DFT results

RPBE gives a single B adatom on Pt(100) (remark: the same calculation in r2SCAN+rVV10 missed its lab check on barriers; the saddle lies beneath the surface) an adatom migration barrier for hopping in the most favourable direction of 1.205 eV.

B3LYP-D4/C-PCM predicts that the first saddle point for OH⁻-driven Si-Ge bond cleavage in SiH2(OH)-GeH3, a cluster model for SiGe, with the N(CH3)4⁺ cation, in aqueous solution (3 further explicit waters, etchant at 1 mol/L, its parts already together, associative path; at this point: Si-O forms and H transfer) has a Si–Ge distance to the leaving group of 2.400 Å, a magnitude of the imaginary vibrational frequency of 345 1/cm, an internuclear distance of the nascent Si–O bond of 2.154 Å and an angle θ between the incipient bond and the bond to the leaving group (LG) of 86 °.

LAK on r²SCAN geometries gives an O atom (bonded to 3 In and 1 Zn; 3.84 Å from the defect) at an O vacancy with one H 3.3 Å away (charge -1; as H on metal; the missing O was bonded to 2 In and 2 Zn; the metals nearest to the vacant site are In at 1.6 Å, Zn at 1.8 Å, Zn at 2.0 Å, Zn at 2.3 Å and Zn at 3.6 Å) in amorphous InGaZnO_x (In/Ga/Zn molar ratio 5/1/6) (remark: such values missed their lab check; a learned potential made the glass; it may ionize in a larger cell; metals trap two of the electrons, and in HSE06 such forms are almost never as stable as charge +1) a ¹⁷O QCC (C_Q) of 1.81 MHz.

DFT-r2SCAN predicts that a self-supporting film (orientation (0001), thickness 0.39 nm) of hexagonal intermetallic Al3Ir (P63/mmc) (3 atomic layers, both faces Al-terminated and cut 1.32 Å above the next Al/Ir layer, 300 K, current along [11-20], by projection on atomic spheres) (remark: magnetic here, unlike the bulk, perhaps spuriously; another spin state competes) has a fraction of the ballistic conductance carried by layer 1 from the top (Al) of 16.4 % and a layer-resolved ballistic conductance fraction (layer 2 from the top, mixed Al–Ir plane) of 67.3 %.

r²SCAN with a full core hole gives an O atom (of a hydroxyl; neighbours Ga at 2.00 Å (which has 6 O), In at 2.14 Å (6 O); H at 0.979 Å; 0.98 Å from the defect) at interstitial H (charge +1; as a hydroxyl; nearest metals Ga at 2.5 Å, In at 2.5 Å, Ga at 2.7 Å, In at 2.7 Å and Ga at 3.0 Å) in amorphous ternary oxide containing indium and gallium in a mole ratio of 3 to 1 (remark: such values missed their lab check; a learned potential made the glass; includes a lasting rearrangement of the glass) a change in oxygen K-edge X-ray absorption onset energy from that of the same atom without the defect of 1.59 eV and a shift in the center of gravity of the O K-edge absorption relative to the same atom without the defect of 0.67 eV.

r²SCAN with HSE06 band edges gives N incorporated on the O sublattice in orthorhombic MgZnO2 (magnesium zinc oxide) (Pmc21) (an ordered alloy, on the 2a site with 2 Mg + 2 Zn neighbours at a mean 1.98 Å) (remark: this method missed its lab check) a maximum stable charge state of 3 e and a minimum stable charge state of -1 e.

RPBE//rev-vdW-DF2 predicts that the reaction Hf(CpH)(NH2)Cl* → Hf(CpH)Cl* + NH2* on Hf/N-terminated HfN(100) (remark: this method puts whole depositions too far uphill) has a reaction energy with each species adsorbed separately of 0.76 eV.

DFT-r2SCAN gives an O atom (bonded to 3 Ga; 3.53 Å from the defect) at an O vacancy (charge 0; the missing O was bonded to 2 Ga and 1 Zn; nearest metals Zn at 1.6 Å, Ga at 1.7 Å, Ga at 1.7 Å, Ga at 3.2 Å and Ga at 3.7 Å) in amorphous ternary oxide containing gallium and zinc in a mole ratio of 5 to 1 (remark: not checked against measurements; a learned potential made the glass; with the core hole its sign may differ) an initial-state O 1s core-level binding energy shift relative to the O average in the defect-free film of -0.21 eV and an initial-state O 1s core-level binding energy shift relative to the same atom in the defect-free structure of 0.13 eV.

r²SCAN+rVV10 with HSE06 band edges predicts that Gd incorporated on the Ga sublattice in tetragonal GaAlSb2 (gallium aluminum antimonide) (P-4m2) (an ordered alloy, in the growth that favours it most, with chemical potentials relative to the elements of -2.44 eV for Gd and -0.03 eV for Ga) (remark: the defect may not keep this charge in a larger cell; the guest's 4f shell is frozen; not checked against measurements) has a defect formation energy at the valence band maximum (q = +1) of 2.61 eV.

RPBE//rev-vdW-DF2 predicts that the elementary step MoF5(ads) + SiI3(ads) → MoF4(ads) + SiFI3(ads) on Si-terminated hexagonal MoSi2(10-11) (remark: the surface itself rearranges; an adsorbate has partly split; the path's real top is probably higher; only an estimate, as no saddle converged) has a ΔE‡ from the separately adsorbed reactants of 1.38 eV.

HSE06 (partly with r²SCAN force constants) + T-matrix predicts that Si incorporated on the In sublattice in wurtzite indium mononitride (P63mc) (charge +1) (remark: not checked against measurements; the defect's scattering is probably a little low; a charged defect's resonance can depend on the cell's size) has a lowest resonance frequency in phonon scattering from the phase shifts, including broad resonances of 4.9 THz.

r²SCAN with half a core hole gives an O atom (neighbours Zn at 1.95 Å (which has 4 O), Zn at 1.99 Å (4 O), Zn at 1.99 Å (4 O), Zn at 2.05 Å (5 O)) in amorphous ternary oxide containing indium and zinc in a mole ratio of 1 to 5 (defect-free, quenched sample 5, 1 eV broadening, energy scale calibrated to ZnO's measured peak) (remark: such values missed their lab check; a learned potential made the glass) an onset energy of the oxygen K-edge NEXAFS spectrum at the 0.25 Mb level of 532.00 eV, an O K-edge XAS centroid (528–548 eV) of 539.06 eV, an oxygen K-edge absorption peak energy (1st of 4 peaks) of 535.1 eV, an absorption peak position E_peak at the O K edge (peak 2 of 4) of 537.5 eV, an energy of the 3rd of 4 peaks in the O K-edge XAS spectrum of 543.8 eV and a position of the 4th of 4 absorption peaks at the O K edge of 547.0 eV.

HSE06 on r²SCAN geometries predicts that an In atom (neighbours O at 2.10, 2.10, 2.11, 2.14 and 2.28 Å; nearest metal In at 3.11 Å; 2.84 Å from the defect) at an O vacancy (charge +2; the missing O was bonded to 2 In and 1 Zn; nearest metals Zn at 2.3 Å, In at 2.3 Å, In at 2.8 Å, In at 3.1 Å and In at 3.2 Å) in amorphous InGaZnO_x (In/Ga/Zn molar ratio 2/1/3) (remark: such values missed their lab check, which had only other elements; a learned potential made the glass) has an indium-115 quadrupolar coupling C_Q of 343 MHz and an EFG asymmetry parameter η of 0.31.

rev-vdW-DF2 gives the band of the Ga-O stretch of OH bonded to Ga and Ti (one mode per cell) at the reacting site after the step O-H* + TiCl4 → O-TiCl3* + HCl on amorphous InGaZnO4 with a surface OH density of 6.9 nm⁻² (1.2 nm² cell) (remark: such values missed their lab check in r2SCAN+rVV10; one small patch, and a learned potential made the glass; the product may have lower forms) a band position (harmonic approximation) of 467 1/cm.

r²SCAN+rVV10 predicts that one V adatom on defective free-standing monolayer 1T-PtSe2 (one Pt vacancy) (where it lands from above, in a periodic sheet of 47 atoms) has a HOMO energy referenced to vacuum at the atom-bearing face of -4.57 eV and an E_LUMO − E_vac (atom side) of -4.34 eV.

PW6B95-D3(BJ)//ωB97X-D3(BJ) predicts that the vapor-phase conversion of SnCl2 and BBr3 into SnBrCl and BBr2Cl by exchange of ligands (remark: not checked against measurements) has an enthalpy of the singlet transition state for step 1 of 2 relative to the separated reactants at 298 K of -16.8 kJ mol⁻¹.